First-principles data

At the PBE level, C1 N1 V1 W1 (space group P3m1, trigonal) shows an E_form of -0.57 eV per atom.
According to PBE, TiMoAl2 intermetallic (space group I4/mmm, tetragonal) has an E_form of -0.32 eV per atom.
According to AM05, titanium selenide (TiSe2) (space group Pbcn, orthorhombic) (remark: doubtful: it includes the strain energy of another functional's geometry) has an E_form of -0.99 eV per atom.
At the LDA level, C2 Si1 Ta1 (space group P-4m2, tetragonal) (remark: doubtful: it includes the strain energy of another functional's geometry) shows an E_form of 0.20 eV per atom.
According to PBE, TiTaCo6 (space group P-6m2) has an E_form of -0.19 eV per atom.
At the PET-MAD-S 1.6 (machine-learned potential) level, potassium titanium sulfide (KTiS2) (space group P-3m1, trigonal) shows an E_form of -1.59 eV per atom.
At the PET-OMat-S (machine-learned potential) level, AgCuI2 (space group I4/mcm) shows an E_form of 0.12 eV per atom.
At the PBEsol level, Zr3Sc (space group Pm-3m) shows an E_form of 0.02 eV per atom.